Computed values

* Se-Sb-Ge glass (33 at.% Sb and 14 at.% Ge, balance Se): r2SCAN+rVV10 (remark: a learned potential made the glass) specific heat capacity in the harmonic approximation at 100 K 0.202 J/(g K), specific heat capacity in the harmonic approximation at 150 K 0.233 J/(g K), specific heat capacity in the harmonic approximation at 200 K 0.248 J/(g K), specific heat capacity in the harmonic approximation at 250 K 0.255 J/(g K), specific heat capacity in the harmonic approximation at 300 K 0.260 J/(g K), specific heat capacity in the harmonic approximation at 400 K 0.264 J/(g K)
* Si₀.₅₈₂B₀.₄₁₈:H glass (21 at.% H, mass density 2.183 g cm⁻³): r2SCAN+rVV10 (remark: a learned potential made the glass) specific heat capacity in the harmonic approximation at 500 K 1.14 J/(g K), specific heat capacity in the harmonic approximation at 600 K 1.21 J/(g K)
* tin indium silicon zinc oxide glass (In/(Sn+In+Si+Zn) = 0.2, Si/(Sn+In+Si+Zn) = 0.14, Zn/(Sn+In+Si+Zn) = 0.09): r2SCAN+rVV10 (remark: a learned potential made the glass) specific heat capacity in the harmonic approximation at 100 K 0.170 J/(g K), specific heat capacity in the harmonic approximation at 150 K 0.251 J/(g K), specific heat capacity in the harmonic approximation at 200 K 0.315 J/(g K), specific heat capacity in the harmonic approximation at 250 K 0.364 J/(g K), specific heat capacity in the harmonic approximation at 300 K 0.400 J/(g K), specific heat capacity in the harmonic approximation at 400 K 0.448 J/(g K)
* amorphous Sn54Zn31Zr8In7 oxide: r2SCAN+rVV10 (remark: a learned potential made the glass) specific heat capacity in the harmonic approximation at 500 K 0.472 J/(g K), specific heat capacity in the harmonic approximation at 600 K 0.487 J/(g K)
* Ge-Te-Se glass (32 at.% Te and 19 at.% Se, balance Ge): r2SCAN+rVV10 (remark: a learned potential made the glass) specific heat capacity in the harmonic approximation at 500 K 0.269 J/(g K), specific heat capacity in the harmonic approximation at 600 K 0.270 J/(g K)
* W₅IrB₄ glass: r2SCAN meta-GGA (remark: a learned potential made the glass) specific heat capacity in the harmonic approximation at 500 K 0.197 J/(g K), specific heat capacity in the harmonic approximation at 600 K 0.202 J/(g K)
* tantalum germanium tellurium oxide glass (Te/(Ta+Ge+Te) = 0.24, Ge/(Ta+Ge+Te) = 0.05): r2SCAN+rVV10 (remark: a learned potential made the glass) specific heat capacity in the harmonic approximation at 500 K 0.369 J/(g K), specific heat capacity in the harmonic approximation at 600 K 0.382 J/(g K)
* amorphous Ta58Bi19Ti16Hf7 oxide: r2SCAN+rVV10 (remark: a learned potential made the glass) specific heat capacity in the harmonic approximation at 100 K 0.134 J/(g K), specific heat capacity in the harmonic approximation at 150 K 0.193 J/(g K), specific heat capacity in the harmonic approximation at 200 K 0.239 J/(g K), specific heat capacity in the harmonic approximation at 250 K 0.274 J/(g K), specific heat capacity in the harmonic approximation at 300 K 0.300 J/(g K), specific heat capacity in the harmonic approximation at 400 K 0.334 J/(g K)
* silicon yttrium calcium oxide glass (Y/(Si+Y+Ca) = 0.36, Ca/(Si+Y+Ca) = 0.09): r2SCAN+rVV10 (remark: a learned potential made the glass) specific heat capacity in the harmonic approximation at 100 K 0.232 J/(g K), specific heat capacity in the harmonic approximation at 150 K 0.353 J/(g K), specific heat capacity in the harmonic approximation at 200 K 0.448 J/(g K), specific heat capacity in the harmonic approximation at 250 K 0.523 J/(g K), specific heat capacity in the harmonic approximation at 300 K 0.583 J/(g K), specific heat capacity in the harmonic approximation at 400 K 0.668 J/(g K)
* SiAlON glass (28.8 at.% Si, 8.1 at.% Al, 49.9 at.% O and 13.3 at.% N): r2SCAN+rVV10 (remark: a learned potential made the glass) specific heat capacity in the harmonic approximation at 500 K 0.976 J/(g K), specific heat capacity in the harmonic approximation at 600 K 1.04 J/(g K)
* SiYON glass (27 at.% Si, 10.5 at.% Y, 48.1 at.% O and 14.4 at.% N): r2SCAN+rVV10 (remark: a learned potential made the glass) specific heat capacity in the harmonic approximation at 500 K 0.760 J/(g K), specific heat capacity in the harmonic approximation at 600 K 0.805 J/(g K)
* glassy Fe-Co-B (27 at.% Co and 17 at.% B, balance Fe): r2SCAN meta-GGA (remark: a learned potential made the glass) specific heat capacity in the harmonic approximation at 500 K 0.482 J/(g K), specific heat capacity in the harmonic approximation at 600 K 0.490 J/(g K)
* Se-Sb-Te-Ag glass (25 at.% Sb, 20 at.% Te and 5 at.% Ag, balance Se): r2SCAN+rVV10 (remark: a learned potential made the glass) specific heat capacity in the harmonic approximation at 100 K 0.196 J/(g K), specific heat capacity in the harmonic approximation at 150 K 0.221 J/(g K), specific heat capacity in the harmonic approximation at 200 K 0.232 J/(g K), specific heat capacity in the harmonic approximation at 250 K 0.237 J/(g K), specific heat capacity in the harmonic approximation at 300 K 0.240 J/(g K), specific heat capacity in the harmonic approximation at 400 K 0.243 J/(g K)
* amorphous Ge38Se54S8: r2SCAN+rVV10 (remark: a learned potential made the glass) specific heat capacity in the harmonic approximation at 100 K 0.225 J/(g K), specific heat capacity in the harmonic approximation at 150 K 0.274 J/(g K), specific heat capacity in the harmonic approximation at 200 K 0.299 J/(g K), specific heat capacity in the harmonic approximation at 250 K 0.313 J/(g K), specific heat capacity in the harmonic approximation at 300 K 0.321 J/(g K), specific heat capacity in the harmonic approximation at 400 K 0.330 J/(g K)
* S-Ge glass (46 at.% Ge, balance S): r2SCAN+rVV10 (remark: a learned potential made the glass) specific heat capacity in the harmonic approximation at 100 K 0.271 J/(g K), specific heat capacity in the harmonic approximation at 150 K 0.353 J/(g K), specific heat capacity in the harmonic approximation at 200 K 0.400 J/(g K), specific heat capacity in the harmonic approximation at 250 K 0.428 J/(g K), specific heat capacity in the harmonic approximation at 300 K 0.445 J/(g K), specific heat capacity in the harmonic approximation at 400 K 0.464 J/(g K)
* amorphous La61Nb39 oxide: r2SCAN+rVV10 (remark: a learned potential made the glass) specific heat capacity in the harmonic approximation at 500 K 0.434 J/(g K), specific heat capacity in the harmonic approximation at 600 K 0.446 J/(g K)
* amorphous Hf76Al16Ti8 oxide: r2SCAN+rVV10 (remark: a learned potential made the glass) specific heat capacity in the harmonic approximation at 100 K 0.124 J/(g K), specific heat capacity in the harmonic approximation at 150 K 0.187 J/(g K), specific heat capacity in the harmonic approximation at 200 K 0.239 J/(g K), specific heat capacity in the harmonic approximation at 250 K 0.279 J/(g K), specific heat capacity in the harmonic approximation at 300 K 0.308 J/(g K), specific heat capacity in the harmonic approximation at 400 K 0.346 J/(g K)
* As-Se-In glass (35 at.% Se and 17 at.% In, balance As): r2SCAN+rVV10 (remark: a learned potential made the glass) specific heat capacity in the harmonic approximation at 100 K 0.212 J/(g K), specific heat capacity in the harmonic approximation at 150 K 0.252 J/(g K), specific heat capacity in the harmonic approximation at 200 K 0.271 J/(g K), specific heat capacity in the harmonic approximation at 250 K 0.281 J/(g K), specific heat capacity in the harmonic approximation at 300 K 0.286 J/(g K), specific heat capacity in the harmonic approximation at 400 K 0.292 J/(g K)
* tin tungsten indium oxide glass (W/(Sn+W+In) = 0.13, In/(Sn+W+In) = 0.12): r2SCAN+rVV10 (remark: a learned potential made the glass) specific heat capacity in the harmonic approximation at 100 K 0.153 J/(g K), specific heat capacity in the harmonic approximation at 150 K 0.227 J/(g K), specific heat capacity in the harmonic approximation at 200 K 0.284 J/(g K), specific heat capacity in the harmonic approximation at 250 K 0.327 J/(g K), specific heat capacity in the harmonic approximation at 300 K 0.359 J/(g K), specific heat capacity in the harmonic approximation at 400 K 0.401 J/(g K)
* SiAlON glass (32.9 at.% Si, 9.3 at.% Al, 13.9 at.% O and 43.9 at.% N): r2SCAN+rVV10 (remark: a learned potential made the glass) specific heat capacity in the harmonic approximation at 500 K 0.966 J/(g K), specific heat capacity in the harmonic approximation at 600 K 1.03 J/(g K)
* Ge-Se-Te-Sb glass (22 at.% Se, 22 at.% Te and 7 at.% Sb, balance Ge): r2SCAN+rVV10 (remark: a learned potential made the glass) specific heat capacity in the harmonic approximation at 500 K 0.274 J/(g K), specific heat capacity in the harmonic approximation at 600 K 0.276 J/(g K)
* zirconium titanium barium oxide glass (Ti/(Zr+Ti+Ba) = 0.4, Ba/(Zr+Ti+Ba) = 0.1): r2SCAN+rVV10 (remark: a learned potential made the glass) specific heat capacity in the harmonic approximation at 500 K 0.591 J/(g K), specific heat capacity in the harmonic approximation at 600 K 0.611 J/(g K)
* SiBON glass (20.1 at.% Si, 17.1 at.% B, 56.5 at.% O and 6.3 at.% N): r2SCAN+rVV10 (remark: a learned potential made the glass) specific heat capacity in the harmonic approximation at 100 K 0.287 J/(g K), specific heat capacity in the harmonic approximation at 150 K 0.439 J/(g K), specific heat capacity in the harmonic approximation at 200 K 0.573 J/(g K), specific heat capacity in the harmonic approximation at 250 K 0.689 J/(g K), specific heat capacity in the harmonic approximation at 300 K 0.790 J/(g K), specific heat capacity in the harmonic approximation at 400 K 0.950 J/(g K)
* glassy Co-Hf-Nb-Si (19 at.% Hf, 16 at.% Nb and 5 at.% Si, balance Co): r2SCAN meta-GGA (remark: a learned potential made the glass) specific heat capacity in the harmonic approximation at 100 K 0.179 J/(g K), specific heat capacity in the harmonic approximation at 150 K 0.228 J/(g K), specific heat capacity in the harmonic approximation at 200 K 0.252 J/(g K), specific heat capacity in the harmonic approximation at 250 K 0.265 J/(g K), specific heat capacity in the harmonic approximation at 300 K 0.273 J/(g K), specific heat capacity in the harmonic approximation at 400 K 0.281 J/(g K)
* Se-S-Ge glass (32 at.% S and 19 at.% Ge, balance Se): r2SCAN+rVV10 (remark: a learned potential made the glass) specific heat capacity in the harmonic approximation at 100 K 0.243 J/(g K), specific heat capacity in the harmonic approximation at 150 K 0.300 J/(g K), specific heat capacity in the harmonic approximation at 200 K 0.333 J/(g K), specific heat capacity in the harmonic approximation at 250 K 0.353 J/(g K), specific heat capacity in the harmonic approximation at 300 K 0.365 J/(g K), specific heat capacity in the harmonic approximation at 400 K 0.378 J/(g K)
* hafnium tantalum aluminum zirconium oxide glass (Ta/(Hf+Ta+Al+Zr) = 0.12, Al/(Hf+Ta+Al+Zr) = 0.1, Zr/(Hf+Ta+Al+Zr) = 0.07): r2SCAN+rVV10 (remark: a learned potential made the glass) specific heat capacity in the harmonic approximation at 100 K 0.121 J/(g K), specific heat capacity in the harmonic approximation at 150 K 0.182 J/(g K), specific heat capacity in the harmonic approximation at 200 K 0.231 J/(g K), specific heat capacity in the harmonic approximation at 250 K 0.267 J/(g K), specific heat capacity in the harmonic approximation at 300 K 0.295 J/(g K), specific heat capacity in the harmonic approximation at 400 K 0.330 J/(g K)
* amorphous Al51Si25Zr24 oxide: r2SCAN+rVV10 (remark: a learned potential made the glass) specific heat capacity in the harmonic approximation at 500 K 0.808 J/(g K), specific heat capacity in the harmonic approximation at 600 K 0.850 J/(g K)
* Ge-Se-Te glass (35 at.% Se and 21 at.% Te, balance Ge): r2SCAN+rVV10 (remark: a learned potential made the glass) specific heat capacity in the harmonic approximation at 100 K 0.212 J/(g K), specific heat capacity in the harmonic approximation at 150 K 0.247 J/(g K), specific heat capacity in the harmonic approximation at 200 K 0.263 J/(g K), specific heat capacity in the harmonic approximation at 250 K 0.272 J/(g K), specific heat capacity in the harmonic approximation at 300 K 0.277 J/(g K), specific heat capacity in the harmonic approximation at 400 K 0.282 J/(g K)
* amorphous Hf85Zr9Sc6 oxynitride with 50% N: r2SCAN+rVV10 (remark: a learned potential made the glass) specific heat capacity in the harmonic approximation at 100 K 0.113 J/(g K), specific heat capacity in the harmonic approximation at 150 K 0.165 J/(g K), specific heat capacity in the harmonic approximation at 200 K 0.207 J/(g K), specific heat capacity in the harmonic approximation at 250 K 0.238 J/(g K), specific heat capacity in the harmonic approximation at 300 K 0.261 J/(g K), specific heat capacity in the harmonic approximation at 400 K 0.291 J/(g K)
* SiB₁.₃₈₁ glass (mass density 2.279 g cm⁻³): r2SCAN+rVV10 (remark: a learned potential made the glass) specific heat capacity in the harmonic approximation at 100 K 0.259 J/(g K), specific heat capacity in the harmonic approximation at 150 K 0.464 J/(g K), specific heat capacity in the harmonic approximation at 200 K 0.643 J/(g K), specific heat capacity in the harmonic approximation at 250 K 0.788 J/(g K), specific heat capacity in the harmonic approximation at 300 K 0.902 J/(g K), specific heat capacity in the harmonic approximation at 400 K 1.06 J/(g K)
* amorphous Ge38S38Te24: r2SCAN+rVV10 (remark: a learned potential made the glass) specific heat capacity in the harmonic approximation at 500 K 0.344 J/(g K), specific heat capacity in the harmonic approximation at 600 K 0.347 J/(g K)
* hafnium niobium oxide glass (Hf₀.₇₇Nb₀.₂₃O₂.₁₁₅): r2SCAN+rVV10 (remark: a learned potential made the glass) specific heat capacity in the harmonic approximation at 500 K 0.359 J/(g K), specific heat capacity in the harmonic approximation at 600 K 0.372 J/(g K)